Calculated properties

[SCAN+rVV10] SrPtPb (space group P-6m2, #187) (remark: doubtful: it includes the strain energy of another functional's geometry): formation energy = -0.77 eV per atom